First-principles data

At the vdW-DF3-opt2 level, LiHTe [P21/m] shows a lowest ω<sub>opt</sub>(Γ) (< 0 if imaginary) of -311.3 cm^-1.

According to AM05, Ni<sub>2</sub>BaP<sub>2</sub> [I4/mmm, #139] (at 3 GPa) has a density of electronic states g(E) within roughly 0.2 eV on either side of the Fermi level of 0.719 states/eV per atom.